Computed values

We ran HSE06 on r²SCAN geometries on an O atom (bonded to 2 In and 1 Ga; 3.93 Å from the defect) at an O vacancy holding one H (charge -1; as H on metal; the missing O was bonded to 1 Ga and 2 Zn; nearest metals Zn at 1.9 Å, Ga at 2.0 Å, Zn at 2.1 Å, Ga at 2.6 Å and Zn at 2.9 Å) in InGaZnO4 with an amorphous structure (remark: such values missed their lab check; a learned potential made the glass; metals trap two of the electrons, and in HSE06 such forms are almost never as stable as charge +1; includes a lasting rearrangement of the glass) and found that its C_Q(¹⁷O) is 5.91 MHz.